We ran r2SCAN on MgRuIn2 (space group Cmcm) and found that its interband ε2 (3 eV) is 19 and its interband ε2 (5 eV) is 9.4.

We ran r2SCAN on the 119Sn Mössbauer spectrum of CaMgIrSn (space group Cmc21) and found that its isomer shift against CaSnO3 or SnO2 (Sn) is 1.63 mm/s, its quadrupole splitting (Sn) is -0.59 mm/s, its field gradient Vzz (Sn) is 7.10 ×10²¹ V/m² and its field gradient's asymmetry (Sn) is 0.20.

We ran r2SCAN on CaSc3Ga4 (space group P4/mmm) and found that its quadrupole coupling size (Ga) is 1.74 MHz and its highest NQR line (Ga) is 0.893 MHz.

We ran r2SCAN on YRhPt2Ge2 (space group P-3m1) and found that its width of hyperbolic range is 0.00 eV and its mean interband ε2 from 800 to 2500 nm is 27.

We ran r2SCAN+rVV10 on Au2SeBr3 (space group P-1) and found that its formation energy is -0.1 eV per atom.

We ran r2SCAN on quartz (SiO2) (space group P3221) and found that its hole mass (in the ab plane) is 9.6 m_e and its hole mass (along c) is 2.4 m_e.

When NaPbGaF6 (space group P312) is calculated with r2SCAN shifted to the HSE06 gap + spin-orbit coupling, the onset of direct absorption at 1 per μm is 5.81 eV, the theoretical onset above band gap is 0.05 eV, the onset of direct absorption at 10 per μm is 6.12 eV, the direct absorption at 589 nm is 0.00 per μm and the efficiency of an ideal solar cell 0.5 μm thick by direct absorption is 0.0 %.

We ran r2SCAN + spin-orbit coupling on Rb4Sb2S5 (space group Cm) and found that its valence spin splitting is 0.00 meV, its valence spin splitting coefficient α is 0.07 eV Å, its conduction spin splitting is 7 meV and its conduction spin splitting coefficient α is 0.17 eV Å.

We ran r2SCAN on Fe2Co3Ni4 (space group C2/m) and found that its magnetic moment is 1.6 μB per atom.

When NaTlO (space group Pmmn) is calculated with HSE06, the theoretical band gap is 1.0 eV.

We ran r2SCAN on SrZrNbIr2 (space group I-4m2) and found that its interband ε2 (0.5 eV) is 48, its interband ε2 (0.75 eV) is 40, its interband ε2 (1 eV) is 27, its interband ε2 (1.25 eV) is 17, its interband ε2 (1.5 eV) is 16 and its interband ε2 (2 eV) is 13.

When Ca3BiMn4O12 (space group Pm) is calculated with r2SCAN+U, the elastic constant (C44) is 115 GPa, the elastic constant (C55) is 67.5 GPa, the elastic constant (C66) is 103 GPa, the elastic constant (C15) is -3.5 GPa, the elastic constant (C25) is 3.3 GPa and the elastic constant (C35) is -4.6 GPa.